| Compound | Space group | Case | Theory | Remark | Result |
|---|---|---|---|---|---|
| a-In–Ga–Zn–O with cation ratio In:Ga:Zn = 1:3:2 | - | Ga atom (neighbours O at 1.82, 1.84 and 1.88 Å; nearest metal Ga at 2.85 Å; 1.9 Å from the defect) with the most spin in its sphere at an O vacancy (charge +1; the missing O was bonded to 3 Ga; nearest metals Ga at 1.7 Å, Ga at 1.9 Å, Ga at 2.2 Å, Ga at 3.4 Å and Ga at 3.5 Å) | HSE06 on r²SCAN geometries | a learned potential made the glass; this form is never the stable one in HSE06 | net s spin on the atom (in its PAW sphere) 0.078 electrons; net p spin on the atom (in its PAW sphere) 0.102 electrons; net d spin on the atom (in its PAW sphere) 0.010 electrons |
| the gas-phase ligand exchange TiBr4 + Zn(C2H5)2 → Ti(C2H5)Br3 + Zn(C2H5)Br | - | - | ωB97X-D3(BJ) | - | Ti-C distance (new bond in the first product) 2.01 Å; Ti-C Mayer bond order (new bond in the first product) 1.17; Hirshfeld charge on the Ti in the first product 0.36 e; Zn-Br distance (new bond in the second product) 2.24 Å; Zn-Br Mayer bond order (new bond in the second product) 1.04; Hirshfeld charge on the Zn in the second product 0.48 e |
| hydroxylated α-Al2O3(0001), with 15.3 bridging OH per nm² | - | band of the Al-O stretch of OH bonded to two Al and Hf (mixed with the motion of the slab's own bonds; Hf-O stretch of OH bonded to Hf; one mode per cell) at the reacting site after the step O-HfCl3* + H2O → O-HfCl2(OH)* + HCl (earlier: HfCl4 binds at O-H and loses Cl as HCl), 1.4 nm² cell | r²SCAN+rVV10 | the product may have lower forms | mean length of the stretching bonds 1.856 Å; Cartesian force constant between the bond's two atoms (along the bond) 7.4 eV/Å² |
| wolfram | Im-3m | substitutional Mo on the W site at the 1/2⟨111⟩ 71° mixed dislocation, 1/2⟨111⟩(110) slip system, dislocation line along ⟨111⟩, one defect every 8.2 Å along the dislocation | DFT-PBEsol | - | distance from Mo to its nearest atom (at the core) 2.46 Å; Löwdin charge of Mo (at the core) 0.09 e; distance of its best site from the core's centre 1.3 Å; excess Voronoi volume of its best site in the clean core -2.9 % |
| a-Ga-Zn-O (cation ratio Ga:Zn = 1:2) | - | Ga atom (neighbours O at 1.82, 1.82 and 1.88 Å; H at 1.64 Å; nearest metal Zn at 2.80 Å; 1.64 Å from the defect) at an O vacancy holding two H (charge 0; as two H on metals; the missing O was bonded to 2 Ga and 1 Zn; nearest metals Ga at 1.8 Å, Zn at 2.0 Å, Zn at 2.5 Å, Zn at 2.6 Å and Zn at 3.5 Å) | DFT-r2SCAN | such values missed their lab check; a learned potential made the glass; includes a lasting rearrangement of the glass; the sign means little, as η is near 1 | quadrupole coupling C_Q of ⁷¹Ga 11.9 MHz; field-gradient asymmetry η 0.96 |
| short-circuited metal-ferroelectric-metal capacitor of P4mm BaTiO3(001) with SrO-terminated SrRuO3(001) as the metal | - | TiO2-terminated film of 21 cation planes, cubic perovskite SrRuO3 electrodes coherently strained to the film, sharp interfaces, monodomain | r²SCAN+rVV10 | the same calculation in HSE06 missed its lab check | electron barrier (interface that the polarization points away from) 1.17 eV; electron barrier (interface that the polarization points toward) 0.32 eV; hole barrier (interface that the polarization points away from) 1.03 eV; hole barrier (interface that the polarization points toward) 1.89 eV |
| diamond cubic Si | Fd-3m | In on Si's site next to interstitial Fe, charge +1, spin 2, about Cs symmetry, nucleus: Fe with 9 Si at 2.41 to 2.85 Å and 1 In at 2.77 Å, part of the defect and with the most spin | PBEsol on HSE06 geometries | another electronic state than HSE06's; not a gapped ground state in this method | net spin on the atom (in its Voronoi cell) 2.281 electrons |
| scission of surface-bound CH3NH2 into surface-bound CH3 and NH2 on the Ni/Si termination of NiSi(111) | - | - | harmonic transition-state theory on RPBE//rev-vdW-DF2 | - | log10 of the forward rate constant in s⁻¹ (200 °C) -0.8; log10 of the forward rate constant in s⁻¹ (300 °C) 2.0; log10 of the forward rate constant in s⁻¹ (400 °C) 4.0; log10 of the backward rate constant in s⁻¹ (300 °C, per site at unit coverages) -10.2; log10 of the reaction probability per collision from the gas (300 °C) -8.0 |
| rutile tin(IV) oxide | - | Al on the Sn site (Al_Sn), charge +1, spin 1, about C1 symmetry, nucleus: Al with 6 O at 1.84 to 2.10 Å, part of the defect, 2.09 Å from the atom with the most spin | DFT-HSE06 | the isotropic part lacks core polarization | principal ²⁷Al hyperfine value (smallest in size) -12.1 MHz; principal ²⁷Al hyperfine value (middle in size) -12.4 MHz; principal ²⁷Al hyperfine value (largest in size) -13.6 MHz |
| one Cu atom on a substrate-free 1H-NbS2 single layer with an isolated S vacancy in the upper atomic plane of S | - | - | r²SCAN+rVV10 on rev-vdW-DF2 geometries | not checked against measurements; noisy, as this method makes the sheet falsely magnetic | barrier to pass through the sheet from where it lands (from above) 2.24 eV; barrier to pass through the sheet from where it lands (from below) 2.35 eV |
| LaCl3(10-10) | - | top La atom (originally bonded to 8 Cl) carrying 1 CO, surface area of 1.96 nm² per cell | r²SCAN+rVV10 | - | Bader charge of the La atom 2.14 e; total Bader charge of the ligands 0.01 e; outward displacement of the La atom 0.06 Å; length of the La atom's shortest bond to the surface 2.90 Å; number of the La atom's remaining bonds to the surface 8 |
| a shorted capacitor of polar (Pca21) HfO2 (001) between VO2-ended SrVO3(001) electrodes | - | 8 cation planes thick, cubic perovskite SrVO3 strained to fit the film, abrupt single-domain model, polarization counted from cubic fluorite | RPBE on r²SCAN+rVV10 geometries | the same calculation in HSE06 missed its lab check; the electrode is strained by up to 7.2%; an electrode reconstructed; sensitive to spin | electron barrier (interface that the polarization points away from) 2.32 eV; electron barrier (interface that the polarization points toward) 2.90 eV; hole barrier (interface that the polarization points away from) 2.28 eV; hole barrier (interface that the polarization points toward) 1.70 eV |
| single Cu adatom at an Si-substituted A-type step of Cu(111), with every second edge atom replaced by Si | - | - | transition-state theory on RPBE with r²SCAN+rVV10's prefactor | the same calculation in r2SCAN+rVV10 missed its lab check on barriers; the added element's arrangement is assumed | rate per path of descending the step by a hop (25 °C) 4e+09 s⁻¹; rate per path of descending the step by a hop (100 °C) 1.4e+10 s⁻¹; rate per path of descending the step by a hop (250 °C) 5.9e+10 s⁻¹ |
| a 5-atom Ir cluster on bare monoclinic HfO2(-111) | - | lowest form found, unreacted with the surface | rev-vdW-DF2 | the same calculation in r2SCAN+rVV10 missed its lab check; rests on an intact structure that is metastable against reacting with the surface | binding energy per atom against isolated adatoms (positive if bound) 2.20 eV; energy to detach one atom as an isolated adatom 2.83 eV; energy to split into adsorbed clusters of 3 and 2 atoms 2.93 eV |
| gas-phase dissociation SiH3(OMe) → SiH2(OMe) + H | - | - | PBE0-D3(BJ)//ωB97X-D3(BJ) | not checked against measurements | bond dissociation energy at 0 K 3.71 eV |
| amorphous InGaZnO4 | - | Ga atom (bonded to 4 O; 3.26 Å from the defect) at an O vacancy holding two H (charge 0; as two H on metals; the missing O was bonded to 2 In and 1 Zn; nearest metals In at 2.0 Å, In at 2.4 Å, Zn at 3.2 Å, Ga at 3.3 Å and Ga at 3.6 Å) | HSE06 on r²SCAN geometries | such values missed their lab check; a learned potential made the glass | quadrupole coupling C_Q of ⁷¹Ga 26.2 MHz |
| amorphous In-Ga-Zn oxide (In:Ga:Zn = 4:1:1) | - | Zn atom (neighbours O at 1.92, 1.98 and 2.06 Å; H at 1.74 Å; nearest metal Zn at 2.74 Å; 1.74 Å from the defect) at interstitial H (charge -1; as H on metal; nearest metals Zn at 1.7 Å, In at 2.3 Å, In at 2.4 Å, In at 2.5 Å and In at 3.0 Å) | r²SCAN ΔSCF | not checked against measurements; a learned potential made the glass; usually not the lowest form at this charge; includes a lasting rearrangement of the glass; without the cell's charged background, about 0.2 eV higher per unit of positive charge | core-level Zn 2p binding-energy shift (relative to its element's mean in the defect-free film) 0.06 eV |
| gas-phase dissociative ionization e⁻ + GeCpCl3 → GeCpCl2⁺ + Cl + 2 e⁻ | - | - | B2GP-PLYP-D3(BJ)//ωB97X-D3(BJ) | not checked against measurements | thermochemical threshold energy at 0 K 10.96 eV |
| HfZrO4 | Pc | Cu on Hf's site, polar orthorhombic phase, Hf and Zr in alternate (001) planes, charge -2, spin 1/2, about C1 symmetry, nucleus: Cu with 5 O at 1.99 to 2.21 Å, part of the defect and with the most spin | DD-PBE0 on HSE06 geometries | transition-metal guests' couplings missed their lab check; much of the isotropic part may be the PAW potential's error; the orbital term is left out, and may be large | isotropic ⁶³Cu hyperfine coupling a -281 MHz |
| CH3CH(CH2)CH3(ads) → CH3C(CH2)CH3(ads) + H(ads) on CoAl(110) with mixed Al/Co termination | - | - | optB88-vdW//rev-vdW-DF2 | the same calculation in rev-vdW-DF2 missed its lab check | activation barrier from the adsorbed reactant 0.26 eV |
| clean Ta(110) | - | ordered monolayer of the carboxylic acid C5H10O2 (R-COOH → RCOO* + ½ H2, R = butyl), coverage 3.72 molecules nm⁻², 2 per surface cell | rev-vdW-DF2 | this kind of calculation missed its lab check; such tilts were far too large; a carboxylate has bent over, and binds through its carbon too | mean tilt of the tails from the surface normal 53.5 degrees |
| beta-gallium sesquioxide | C2/m | Li on the Ga site (Li_Ga), 6-fold O-coordinated Ga site, mean distance 2.00 Å, total magnetic moment 1 μB for q = -1 and 0 μB for q = -2, metastable configuration for q = -1 | HISS | the host also self-traps holes; such barriers missed their lab check, and real ones can be far lower | Marcus capture barrier (hole capture at charge -2) 0.07 eV |
| MoO2Cl2 on the bare nickel (111) surface | - | undissociated, 1.20 molecules/nm² | vdW-DF2 | the same calculation in r2SCAN+rVV10 missed its lab check; at best metastable, as a reacted form is lower in r2SCAN+rVV10 | adsorption energy (negative if bound) -1.00 eV |
| Hf-Sn compound Hf5Sn4 | P63/mcm | relaxed using the r2SCAN functional | r²SCAN+SOC + Boltzmann transport with a constant relaxation time | the same calculation in r2SCAN missed its lab check on Hall coefficients for a constant mean free path; so anisotropic that a polycrystal's value can lie far from the mean | ordinary weak-field Hall coefficient at 295 K (negative if electron-like) (field along a) -0.509 ×10⁻¹⁰ m³/C; ordinary weak-field Hall coefficient at 295 K (negative if electron-like) (field along c) 3.34 ×10⁻¹⁰ m³/C; ordinary weak-field Hall coefficient at 295 K (negative if electron-like) (averaged over directions) 0.773 ×10⁻¹⁰ m³/C |